DFT-HSE06 gives substitutional Ga on the Zn site (site 3 of 4) in MgZn$_{2}$O$_{3}$ (space group Amm2) (1-in-8 replacement) (remark: doubtful: it includes the strain energy of another functional's geometry) a substitution energy of 0.71 eV.

DFT-r2SCAN predicts that Y$_{4}$Zn$_{3}$Al (space group R$\bar{3}$m) has a volume of 22.9 Å³/atom.

r2SCAN+D3(BJ) gives KAlSTe (space group I2$_{1}$2$_{1}$2$_{1}$) a theoretical band gap of 3.48 eV.

DFT-PBEsol predicts that the PbBrI(110) surface (space group Pnma) (d$_{slab}$ = 10.0 Å) has a surface energy of 0.23 J/m2.

DFT-r2SCAN predicts that the CrPtNi$_{3}$(100) surface (space group C2/m) (d$_{slab}$ = 12.7 Å) has a surface energy of 2.24 J/m2.

DFT-r2SCAN gives Ti$_{8}$Co$_{6}$PdPt (space group P2/m) a theoretical band gap of 0.00 eV.

DFT-PBEsol predicts that the CaZn$_{2}$Al$_{2}$(110) surface (space group P4/nmm) (d$_{slab}$ = 6.2 Å) (remark: doubtful) has a density of states within about 0.2 eV of the Fermi level of 0.536 states/eV per atom.

vdW-DF3-opt1 gives the ScIn$_{3}$AlN$_{5}$(100) surface (space group Imm2) (d$_{slab}$ = 6.9 Å) an ionization energy of 5.15 eV.

DFT-HSE06 gives a neutral Rb antisite on the Au site in Rb$_{5}$AuO$_{2}$Po (space group P4/mmm) (36-atom supercell) a theoretical widest gap near the Fermi level of 1.594 eV and a theoretical gap between filled and empty levels of 1.594 eV.

DFT-HSE06 gives SrSnS$_{2}$ (space group Pmn2$_{1}$) a theoretical smallest direct gap of 0.948 eV and a hole mass (harmonic mean over directions) of 0.170 m_e.

DFT-HSE06 gives the MgCdS$_{2}$(11$\bar{2}$0) surface (space group R3m) (d$_{slab}$ = 10.2 Å) an ionization energy of 6.68 eV.

r2SCAN+D3(BJ) gives Zr$_{2}$NbSe$_{6}$ (space group C2/m) a lattice constant a of 16.53 Å, a lattice constant b of 3.675 Å, a lattice constant c of 7.639 Å, a density of 5.580 g/cm³, a mean distance to the nearest neighbour of 2.640 Å and a β of the conventional cell of 106.0 °.

DFT-r2SCAN predicts that the La$_{6}$Ag$_{5}$Al(010) surface (space group Cmmm) (d$_{slab}$ = 8.0 Å) has a density of states within about 0.2 eV of the Fermi level of 0.958 states/eV per atom.

PET-OMat-S (machine-learned potential) gives Ca$_{3}$Ag$_{2}$Zn (space group Cmmm) a bulk modulus of 34 GPa.

PBEsol+DMFT predicts that a (001)-oriented film of Ir$_{6}$NiGa$_{5}$ (approximately 13 Å thick, {110} in cubic notation, with indium replacing the outermost gallium) has a theoretical band gap of 0.00 eV.

SOGGA gives a neutral Au vacancy defect (site 1 of 2) in Au$_{2}$Cu$_{4}$Sn$_{5}$Bi (space group P3m1) (relative to the pure elements, supercell of 36 atoms) (remark: doubtful: it includes the strain energy of another functional's geometry) a formation energy of 1.24 eV.

MACE-MPA-0 (machine-learned potential) predicts that Nb$_{2}$Ni (space group I4/mcm) has a formation energy of -0.18 eV/atom.

BEEF-vdW gives the (111) facet of cesium hexabromotungstate(IV) (space group Fm$\bar{3}$m) (d$_{slab}$ = 6.1 Å) a density of states within about 0.2 eV of the Fermi level of 1.570 states/eV per atom.

DFT-HSE06 gives the Zr$_{4}$ZnIn(100) surface (space group C2/m) (d$_{slab}$ = 14.6 Å) a density of states within about 0.2 eV of the Fermi level of 0.644 states/eV per atom.

PBEsol+SOC predicts that the (0001) surface of FeCu2Al4 (space group R-3m) (6.6 Å film) has a surface energy of 1.60 J/m2.

EV93 gives a neutral native Al interstitial in RuPt$_{2}$CuAl$_{2}$ (space group P$\bar{4}$m2) (24-atom supercell) a density of states within about 0.4 eV of the Fermi level of 0.636 states/eV per atom.

r2SCAN+rVV10 gives a neutral I vacancy defect in KSrBrI$_{2}$ (space group Cmcm) (30-atom supercell) a net spin moment of the cell of 1 μB and a largest spin moment on one atom of 0.064 μB.

r2SCAN+rVV10 predicts that TiMnRh$_{2}$ (space group P4/mmm) has a density of states within about 0.4 eV of the Fermi level of 0.291 states/eV per atom, a spin polarisation near the Fermi level of 10.07 % and a largest spin moment on one atom of 4.136 μB.

DFT-PBEsol predicts that the YScAs(100) surface (space group P4/nmm) (d$_{slab}$ = 6.1 Å) has a work function of 3.42 eV.

DFT-r2SCAN gives Mn$_{2}$VS$_{4}$ (space group C2/m) a lattice constant a of 12.56 Å, a lattice constant b of 3.600 Å, a lattice constant c of 6.159 Å, a density of 3.864 g/cm³, a mean distance to the nearest neighbour of 2.424 Å and a β of the conventional cell of 116.8 °.

PBEsol+SOC predicts that substitutional Ni on the Ga site in wolframite-type gallium tantalate (Ni doping level: 25%) has a net spin moment of the cell of 1.006 μB, a largest spin moment on one atom of 0.775 μB and a largest orbital moment on one atom, in size of 0.065 μB.

rVV10 predicts that a neutral Se vacancy defect (site 3 of 3) in Hf$_{2}$Zr$_{2}$S$_{5}$Se$_{3}$ (space group Pm) (relative to the pure elements, supercell of 24 atoms) has a formation energy of 3.30 eV.

DFT-PBEsol gives the Pt$_{8}$Ni(100) surface (space group I4/mmm) (d$_{slab}$ = 4.1 Å) a mean distance to the nearest neighbour of 2.606 Å, a distance between the film's outermost nuclei of 2.577 Å and a shortest distance between two atoms of 2.557 Å.

DFT (LDA) predicts that the Hf$_{4}$InC$_{2}$As(11$\bar{2}$0) surface (space group P$\bar{6}$m2) (d$_{slab}$ = 6.7 Å) has a density of states within about 0.2 eV of the Fermi level of 0.567 states/eV per atom.

DFT-r2SCAN gives substitutional La on the Y site (site 2 of 3) in Y$_{3}$Sc$_{2}$InN$_{6}$ (space group Cm) (1-in-6 replacement) a substitution energy of 1.68 eV.

SOGGA predicts that substitutional La on the Ba site in BaSrPt$_{2}$Ga$_{2}$ (space group P$\bar{3}$m1) (1-in-4 replacement) has a density of states within about 0.4 eV of the Fermi level of 0.637 states/eV per atom.

r2SCAN+SOC predicts that a neutral Bi-on-Sb antisite in Zr6BiSb (space group Pm-3) (32-atom cell) has a density of states within about 0.4 eV of the Fermi level of 1.233 states/eV per atom.